Task: estimate the r²SCAN on HSE06 geometries result for a complex of an O monovacancy and a C-for-O substitution in monoclinic ZrO₂ [P2₁/c] (charge -1, spin 1/2, on the O site with 4 Zr at a mean 2.21 Å and the O site with 3 Zr at a mean 2.09 Å, about C1 symmetry, nucleus: Zr with 6 O at 2.10 to 2.30 Å and 1 C at 2.19 Å, 6.19 Å from the atom with the most spin) (remark: not checked against measurements).
Answer: e²qQ/h (⁹¹Zr) -29.2 MHz

Task: estimate the r²SCAN on HSE06 geometries result for a vacancy of Hf in HfZrO4 [Pc] (polar orthorhombic phase, Hf and Zr in alternate (001) planes, charge -1, spin 1/2, about C1 symmetry, nucleus: Zr with 7 O at 2.04 to 2.29 Å, 5.12 Å from the atom with the most spin) (remark: the state is in doubt; the sign means little, as η is near 1).
Answer: e²qQ/h (⁹¹Zr) 26.9 MHz